DFT results

- Pr₂Ni₂Pb (Cmmm): r²SCAN volumetric mass density 8.76 g cm⁻³, energy relative to competing phases 62 meV/atom, electronic density of states at the Fermi level N(E_F) 0.71 per eV per atom
- LiGaSn₂O₆ (Pnn2): r²SCAN electronic contribution to the dielectric constant from r2SCAN 3.85
- Sr₄GeS₂ (I4₁/amd): r²SCAN modulus of rigidity 22 GPa, modulus of elasticity 55 GPa
- SrYGe (I4/mmm): r²SCAN magnetic moment 0.0 μ_B/atom
- ErPt3 (Pm-3m), (111) surface: RPBE E_ads(O) from RPBE 0.53 eV, RPBE E_ad(CO) -1.62 eV, ΔE(*O) − ΔE(*CO) (GGA-RPBE) 2.15 eV
- Hf9PdZn3Pb (P63/mmc): r2SCAN+rVV10 modulus of rigidity 38 GPa, modulus of elasticity 104 GPa
- Cu₉Al (Pbcm): GGA-PBEsol volumetric mass density 8.51 g cm⁻³, energy relative to competing phases 66 meV/atom, electronic density of states at the Fermi level N(E_F) 0.30 per eV per atom
- AgCdGaTe₃ (Cm): HSE06+D3 computed smallest valence-to-conduction band separation at the same k-point 0.84 eV, computed E_g^SOC 0.69 eV, volumetric mass density 6.07 g cm⁻³, energy relative to competing phases 24 meV/atom